Computed values

| Crystal | Case | Method | Remark | ¹⁷O quadrupole coupling C_Q (eQV_zz/h) [MHz] | Quadrupole asymmetry parameter η |
|---|---|---|---|---|---|
| amorphous InGaZnO4 (cooled at 270 K/ps) | O atom (bonded to 3 In and 2 Zn at 2.08 to 2.43 Å), defect-free, quenched sample 7 | r2SCAN | such values missed their lab check; a learned potential made the glass | 1.75 | 0.49 |